Calculated properties

Q: What does r2SCAN give for trigonal Lu3As2Se [P-3m1, No. 164]?
A: The computed energy band gap is 0.0 eV.

Task: estimate the r2SCAN result for orthorhombic Au2Ag5Cu [Pbam, No. 55].
Answer: average interband ε₂ between 800 and 2500 nm 9.8

Task: estimate the r2SCAN result for Fr3Ru2O8 [R-3m].
Answer: PDOS(EF) of ruthenium 4d orbitals per eV per atom of Ru 1.76 and PDOS(EF) of oxygen 2p orbitals per eV per atom of O 0.71

Task: estimate the r2SCAN+rVV10 result for orthorhombic ZrGeSeS3 [Cmc2_1, No. 36].
Answer: m*h,∥c 0.24 mₑ, hole eff. mass (b direction) 1.2 mₑ and hole mass along the a-axis 1.3 mₑ